Relaxed structures from a DFT study of the reaction Si2H6* → 2 SiH3* on Co/Si-terminated CoSi(100) precovered with 4.3 PF3 per nm²

They can include metastable forms and reference structures, such as a clean host or a free molecule. Learned potentials proposed many of the starting structures, and made any amorphous part.

A slab (Co48F15P5Si48), relaxed in rev-vdW-DF2 with the first 48 atoms held:
116
Lattice="12.4992 0 0 -3.1248 9.3744 0 0 0 25" pbc="T T F"
Co 0 2.219 6
Co 6.25 2.219 6
Co 3.125 5.344 6
Co 9.374 5.344 6
Co 0 8.469 6
Co 6.25 8.469 6
Si 0.983 0 6.055
Si 7.232 0 6.055
Si 4.107 3.125 6.055
Si 10.357 3.125 6.055
Si 0.983 6.25 6.055
Si 7.232 6.25 6.055
Si 4.687 0.58 6.874
Si 10.937 0.58 6.874
Co 2.468 1.562 6.929
Co 8.718 1.562 6.929
Si 1.562 3.704 6.874
Si 7.812 3.704 6.874
Co -0.657 4.687 6.929
Co 5.593 4.687 6.929
Si -1.562 6.829 6.874
Si 4.687 6.829 6.874
Co 2.468 7.812 6.929
Co 8.718 7.812 6.929
Co 4.687 2.468 8.21
Co 10.937 2.468 8.21
Co 1.562 5.593 8.21
Co 7.812 5.593 8.21
Co -1.562 8.718 8.21
Co 4.687 8.718 8.21
Si 0.58 1.562 8.264
Si 6.829 1.562 8.264
Si 3.704 4.687 8.264
Si 9.954 4.687 8.264
Si 0.58 7.812 8.264
Si 6.829 7.812 8.264
Co 5.344 0 9.139
Co 11.594 0 9.139
Si 3.125 0.983 9.084
Si 9.374 0.983 9.084
Co 2.219 3.125 9.139
Co 8.469 3.125 9.139
Si 0 4.107 9.084
Si 6.25 4.107 9.084
Co -0.906 6.25 9.139
Co 5.344 6.25 9.139
Si 3.125 7.232 9.084
Si 9.374 7.232 9.084
Co 0.015 2.221 10.419
Co 6.261 2.221 10.425
Co 3.141 5.332 10.413
Co 9.387 5.347 10.421
Co 0.016 8.477 10.426
Co 6.259 8.474 10.426
Si 0.986 0.015 10.489
Si 7.236 0.001 10.5
Si 4.109 3.126 10.502
Si 10.363 3.129 10.492
Si 0.988 6.247 10.48
Si 7.233 6.257 10.49
Si 4.703 0.566 11.299
Si 10.955 0.564 11.302
Si 1.577 3.689 11.299
Si 7.83 3.694 11.294
Co -0.663 4.697 11.338
Co 5.59 4.688 11.343
Si -1.546 6.824 11.288
Si 4.7 6.814 11.306
Co 2.485 7.778 11.289
Co 8.706 7.812 11.34
Co 2.466 1.565 11.356
Co 8.713 1.566 11.352
Co 10.985 2.44 12.6
Co 4.737 2.463 12.623
Co 1.61 5.573 12.587
Co 7.857 5.572 12.595
Co -1.535 8.701 12.585
Co 4.729 8.696 12.627
Si 0.6 7.772 12.833
Si 0.595 1.49 12.893
Si 6.861 1.505 12.903
Si 3.715 4.629 12.889
Si 9.983 4.629 12.872
Si 6.843 7.735 12.892
Si 9.453 0.89 13.437
Si 0.062 4.032 13.423
Si 6.342 4.011 13.425
Si 9.465 7.124 13.411
Si 3.179 7.165 13.415
Co 2.199 9.292 13.407
Si 3.22 0.889 13.456
Co -0.875 6.159 13.547
Co 2.205 3.01 13.557
Co 8.504 3.017 13.551
Co 5.353 6.103 13.563
Co 8.478 9.225 13.57
P 2.246 3.138 15.624
P 8.72 3.24 15.59
P 5.385 6.215 15.629
P -0.525 6.501 15.559
P 8.629 9.22 15.634
F 0.922 6.25 16.141
F -0.692 7.974 16.114
F 10.141 3.028 16.244
F 8.42 4.654 16.23
F 0.342 0.752 16.333
F 3.011 4.344 16.295
F 6.49 7.091 16.335
F 0.889 3.33 16.416
F 4.149 6.825 16.406
F 8.992 7.889 16.412
F 10.524 0.279 16.526
F 2.868 1.995 16.518
F 5.587 4.919 16.51
F 7.875 2.365 16.595
F -1.341 5.753 16.678
